Formula	Case	Method	Remark	Mean size of the quadrupole coupling C_Q of ¹⁷O (over all) [MHz]	Mean size of the quadrupole coupling C_Q of ¹⁷O (over the 28 bonded to 3 metals) [MHz]	Mean size of the quadrupole coupling C_Q of ¹⁷O (over the 68 bonded to 4 metals) [MHz]
amorphous In-Ga-Zn-O (In:Ga:Zn = 5:1:3)	96 O atoms, defect-free, melt-quenched sample 4	r2SCAN meta-GGA	such values missed their lab check; a learned potential made the glass	3.09	4.85	2.36